calcium mercury oxide Ca2HgO3 in Immm / r2SCAN / lattice constant a 3.435 Å / lattice constant b 4.778 Å / lattice constant c 10.19 Å / density 6.529 g/cm³ / mean distance to the nearest neighbour 2.368 Å / mean distance from Hg to its 6 nearest neighbours 2.456 Å
Hf2SSe2Te in Pm / r²SCAN+D3(BJ) / lattice constant a 6.431 Å / lattice constant b 3.767 Å / lattice constant c 6.510 Å / density 7.102 g/cm³ / mean distance to the nearest neighbour 2.631 Å / mean distance from Hf to its 6 nearest neighbours 2.685 Å